Calculated properties

HSE06 hybrid DFT gives the (110) face of Sr2OTe (space group Cmcm, no. 63) (d_slab = 16.2 Å) a surface energy per unit area of 0.63 J/m^2.